First-principles data

Rb2AsPS4 in P1 / HSE / mean interatomic distance between phosphorus and its 3 nearest neighbouring atoms 2.128 angstrom
Rb2Cs2Zn4As3P in Cm / HSE / mean interatomic distance between phosphorus and its 3 nearest neighbouring atoms 2.404 angstrom / mean interatomic distance between arsenic and its 3 nearest neighbouring atoms 2.459 angstrom
AsP3O4F4 in P1 / rVV10 / mean interatomic distance between phosphorus and its 3 nearest neighbouring atoms 1.654 angstrom
Cs2Zn2AsP in C2/m / HSE / mean interatomic distance between phosphorus and its 3 nearest neighbouring atoms 2.387 angstrom / mean interatomic distance between arsenic and its 3 nearest neighbouring atoms 2.470 angstrom